| crystal | space group | case | theory | energy cost of replacing a hole with a proton [eV] |
|---|---|---|---|---|
| BeGa2O4 | R-3 | - | derived from the study of a defect (r2SCAN, against HSE06's band edges), and from the study of self-trapping (r2SCAN, with the carrier's self-interaction removed) | -1.37 |
| α-SrSiO3 | C2/c | interstitial H | derived from the study of a defect (r2SCAN, against HSE06's band edges), and from the study of self-trapping (r2SCAN, with the carrier's self-interaction removed) | -1.19 |
| benitoite-type BaSi4O9 | - | H interstitial defect (H_i) | derived from the study of a defect (r2SCAN, against HSE06's band edges), and from the study of self-trapping (r2SCAN, with the carrier's self-interaction removed) | -0.88 |
| Ca3Al3TaSi2O14 | P321 | interstitial H | derived from the study of a defect (r2SCAN, against HSE06's band edges), and from the study of self-trapping (r2SCAN, with the carrier's self-interaction removed) | -1.26 |
| RbGa3O5 | Pmma | - | derived from the study of a defect (r2SCAN, against HSE06's band edges), and from the study of self-trapping (r2SCAN, with the carrier's self-interaction removed) | -1.47 |
| SrTi3O7 | Cm | - | derived from the study of a defect (r2SCAN, against HSE06's band edges), and from the study of self-trapping (r2SCAN, with the carrier's self-interaction removed) | -1.86 |
| Ba2Bi2O5 | P21/c | - | derived from the study of a defect (r2SCAN, against HSE06's band edges), and from the study of self-trapping (r2SCAN, with the carrier's self-interaction removed) | -1.06 |
| Sc2WO6 | P321 | - | derived from the study of a defect (r2SCAN, against HSE06's band edges), and from the study of self-trapping (r2SCAN, with the carrier's self-interaction removed) | -1.91 |